DFT results

bare Mo(110), reaction Mo(NtBu)2(NMe2)2 → Mo(NtBu)2(NMe2)* + NMe2* (Mo(NtBu)2(NMe2)2 = bis(tert-butylimido)bis(dimethylamido)molybdenum) at a full inhibitor layer of (dimethylamino)trimethylsilane (bound by SiMe3(NMe2) → SiC5H14N* + ½ H2; 2.0 per nm²), 1.54 nm² cell
functional: optB88-vdW//r2SCAN+rVV10
remark: not checked against measurements; the inhibitors move aside, over an unknown barrier
apparent activation energy relative to the separated reactants: 0.89 eV
barrier height measured from the adsorbed state: 2.13 eV
ΔETS, inhibited minus uninhibited surface, each at its best site: 4.91 eV